According to r2SCAN+rVV10, the reaction Ru(EtCp)2 → C14H17Ru* + H* (by C-H scission, on the surface's metal atoms; Ru(EtCp)2 = bis(ethylcyclopentadienyl)ruthenium) at a full inhibitor layer of (dimethylamino)dimethyl(octyl)silane (bound by SiMe2(nOct)(NMe2) → SiC12H28N* + ½ H2; 1.1 per nm²), less one molecule per cell, on bare TiN(100) (1.78 nm² cell) (remark: not checked against measurements; its electronic state is in doubt) has a transition-state energy (relative to the separated reactants) of 0.31 eV, an activation barrier (from the adsorbed state) of 1.59 eV and a shift of the transition-state energy by the inhibitor (inhibited less uninhibited surface, each at its best site) of -0.02 eV.

According to transition-state theory on r2SCAN+rVV10, dicarbonyl(cyclopentadienyl)cobalt adsorbed on a full inhibitor layer of bis(dimethylamino)dimethylsilane (bound by SiMe2(NMe2)2 + H* → SiC4H12N* + C2H7N; 2.1 per nm²), less one molecule per cell, on OH-terminated amorphous SiO2 (4.1 OH nm⁻²) (lateral cell area 1.45 nm², under 10 Pa of gas) (remark: not checked against measurements; one patch of a glass that a learned potential made; the reference layer relaxed to a lower form; the slab has a lower form; with estimated vibrations) has a log10 of the equilibrium fractional coverage by the intact molecule, ignoring reactions (250 °C) of -7.6.

At the transition-state theory on rev-vdW-DF2//r2SCAN+rVV10 level, tricarbonyl(trimethylenemethane)ruthenium adsorbed on a full inhibitor layer of butanoic acid (bound by nPrCOOH → C4H7O2* + ½ H2; 6.3 per nm²), less one molecule per cell, on clean Ru(0001) (lateral cell area 1.57 nm², under 10 Pa of gas) (remark: not checked against measurements; with estimated vibrations) shows a log10 of the equilibrium fractional coverage by the intact molecule, ignoring reactions (250 °C) of -11.7.

At the transition-state theory on optB88-vdW//r2SCAN+rVV10 level, the reaction O-H* + Ru(EtCp)2 → O-Ru(EtCp)* + EtCpH (Ru(EtCp)2 = bis(ethylcyclopentadienyl)ruthenium) on hydroxylated wurtzite ZnO(0001), with 5.6 bridging OH per nm² (1.08 nm² cell, gas at 10 Pa) (remark: r2SCAN+rVV10 missed its lab check on sticking probabilities; a higher saddle may lie on the way; the polar slab has an unscreened field) shows a Arrhenius activation energy of the reaction from the adsorbed state (250 °C) of 1.64 eV, a log10 of the rate constant of the reaction from the adsorbed state in s⁻¹ (250 °C) of -3.4, a log10 of the reverse rate constant in s⁻¹ (250 °C) of 8.8 and a log10 of the reaction probability per collision (250 °C) of -10.9.

At the transition-state theory on rev-vdW-DF2//r2SCAN+rVV10 level, the reaction Hf(NMe2)4 → C8H23HfN4* + H* (by C-H scission, on the surface's metal atoms; Hf(NMe2)4 = tetrakis(dimethylamido)hafnium) at a full inhibitor layer of butanethiol (bound by BuSH → C4H9S* + ½ H2; 5.3 per nm²), less one molecule per cell, on (2×1)-O/W(110) with 1/2 ML of O at 3-fold sites (lateral cell area 1.70 nm², under 10 Pa of gas) (remark: not checked against measurements; the reference layer relaxed to a lower form; with estimated vibrations) shows a Arrhenius activation energy of the reaction from the adsorbed state (250 °C) of 2.14 eV, a log10 of the rate constant of the reaction from the adsorbed state in s⁻¹ (250 °C) of -12.5 and a log10 of the reaction probability per collision (250 °C) of -27.6.

According to r2SCAN+rVV10, the reaction HfCl4 → HfCl3* + Cl* at a full inhibitor layer of pyridine (bound by pyridine → C5H4N* + ½ H2; 4.2 per nm²) on clean Pt(111) (1.67 nm² supercell) (remark: the inhibitors move aside, over an unknown barrier) has a Bader charge of the reacting Pt atom at the transition state of -0.06 e, a Bader charge of the reacting Hf atom at the transition state of 2.32 e and a Bader charge of the reacting Cl atom at the transition state of -0.41 e.

According to optB88-vdW//r2SCAN+rVV10, the reaction RuEt(CO)2* + H2 → RuH(CO)2* + C2H6 on wurtzite CoO(0001) with 5.7 bridging OH per nm² (a model of cobalt's native oxide), carrying the product of O-H* + RuCpEt(CO)2 → O-RuEt(CO)2* + CpH (1.40 nm² supercell) (remark: not checked against measurements; a higher saddle may lie on the way; this method nearly closes the oxide's gap) has an activation barrier (from the adsorbed state) of 1.00 eV and a transition-state energy (relative to the separated reactants) of 0.91 eV.

According to HSE06-D3(BJ)//r2SCAN+rVV10, the reaction Ru(C6H6)(chd·H)* + H2 → Ru(chd·H)(H2)* + C6H6 (with the co-reactant's H-H bond parted) on amorphous WO3 with 4.1 OH per nm² (a model of tungsten's native oxide), carrying the product of O-H* + Ru(C6H6)(chd) → O-Ru(C6H6)(chd·H)* (1.46 nm² supercell) (remark: not checked against measurements; one patch of a glass that a learned potential made) has a reaction energy (from the separated reactants to the separated products) of 0.18 eV.

At the transition-state theory on optB88-vdW//r2SCAN+rVV10 level, the reaction Mo(CO)6 → Mo(CO)5* + CO on HfO2 (amorphous, 6.7 surface F per nm²) (lateral cell area 1.19 nm², under 10 Pa of gas) (remark: r2SCAN+rVV10 missed its lab check on sticking probabilities; includes a rearrangement of the surface; one patch of a glass that a learned potential made; the slab has a lower form) shows a Arrhenius activation energy of the reaction from the adsorbed state (250 °C) of 1.32 eV and a log10 of the rate constant of the reaction from the adsorbed state in s⁻¹ (250 °C) of 0.2.

According to RPBE//r2SCAN+rVV10, (cyclopentadienyl)trimethoxohafnium adsorbed on amorphous RuO2 film on Ru(0001) bearing 3.8 OH/nm² (model of the native oxide on Ru) (1.57 nm² supercell) (remark: not checked against measurements; includes a change of the surface's moments; includes a rearrangement of the surface; its electronic state is in doubt; one patch of a glass that a learned potential made) has a molecular adsorption energy (negative if bound) of 0.49 eV.

At the rev-vdW-DF2//r2SCAN+rVV10 level, tricarbonyl(trimethylenemethane)ruthenium adsorbed on a full inhibitor layer of 1,2-ethanedithiol (bound by ethanedithiol + NH2* → C2H5S2* + NH3; 3.4 per nm²), less one molecule per cell, on NH2/NH-terminated amorphous Si3N4 (4.3 NH2/nm², 4.3 NH/nm²) (1.16 nm² supercell) (remark: not checked against measurements; one patch of a glass that a learned potential made; the reference layer relaxed to a lower form; the slab has a lower form) shows a molecular adsorption energy (negative if bound) of -0.69 eV.

According to transition-state theory on r2SCAN+rVV10, the reaction Ru(dmpd)2 → C14H21Ru* + H* (by C-H scission; Ru(dmpd)2 = bis(2,4-dimethylpentadienyl)ruthenium) at a full inhibitor layer of butanethiol (bound by BuSH → C4H9S* + ½ H2; 6.1 per nm²) on clean Cu(111) (lateral cell area 1.48 nm², under 10 Pa of gas) (remark: not checked against measurements; a surface atom is drawn up, over an unknown barrier; from a constrained structure, not a true saddle; the final products' energy is unknown; with estimated vibrations) has a log10 of the net rate per site in s⁻¹, ignoring competing reactions (150 °C) of -57.6, a log10 of the net rate per site in s⁻¹, ignoring competing reactions (250 °C) of -46.7 and a log10 of the net rate per site in s⁻¹, ignoring competing reactions (350 °C) of -39.3.